With GGA-PBEsol, we obtain for AuAlTe$_2$ in I-42d a density of 6.745 g cm⁻³, an average nearest-neighbour interatomic distance of 2.660 Å, a cell parameter a of 6.210 Å, a unit cell dimension c of 12.24 Å and a mean bond length between the Au site and its 4 nearest neighbours of 2.708 Å. With r²SCAN, we obtain for Fe2CoPt2Ni3 in Pmmm (-2.25% uniaxial strain along [100]) a net spin moment of 1.40 μB/atom. With WC, we obtain for lutetium fluoride (LuF$_3$) in Pm-3m (+2.4% strain applied along the [001] axis) an E(ε) − E(0) of 7.155 meV per atom and a uniaxial stress (tension positive) of 4.929 GPa. Calculations on Ba$_2$BiI in R-3m with PET-OMAD-S (machine-learned potential) yield a lowest zone-centre optic mode frequency (negative when imaginary) of 50.71 cm-1. With GGA-PBEsol, we obtain for Zr$_2$NbCo$_2$ in Immm an E$_f$ of -0.27 eV/atom. Calculations on UCoGa$_5$ in P4/mmm (+3% strain applied along the [001] axis) with HSE (remark: without LO-TO splitting) yield an ω$_{max}$(Γ) of 261 cm-1. With GGA-PBEsol, we obtain for Hg$_2$Cd$_3$S$_4$Se in I-4m2 (constrained to the Hg$_2$Mg$_3$S$_4$Se lattice) a theoretical lowest direct bandgap of 0.305 eV. With PET-OMat-S (machine-learned potential), we obtain for SrCaAu2Si2 in P-3m1 (remark: without LO-TO splitting) an ω$_{max}$(Γ) of 287 cm-1. With MACE-MPA-0+D3(BJ) (machine-learned potential), we obtain for In2Al2P3Sb in Cm a lowest zone-centre optic mode frequency (negative when imaginary) of 48.49 cm-1. Calculations on Hf2ZrNi4Si4 in Immm (+1% uniaxial strain along [001]) with r²SCAN yield a density of states within about 0.4 eV of the Fermi energy of 0.352 states/eV per atom, an E(ε) − E(0) of 1.498 meV per atom and a uniaxial stress (tension positive) of 3.163 GPa. With HSE, we obtain for Li2HgSnSSe3 in No. 8 a theoretical lowest direct bandgap of 1.881 eV and a hole effective mass (harmonic mean over directions) of 0.457 mₑ. Calculations on PbTaNO2 in P4mm (on the lattice of CaTaNO2) with TASK (remark: doubtful) yield a CBM effective mass of 0.60 mₑ.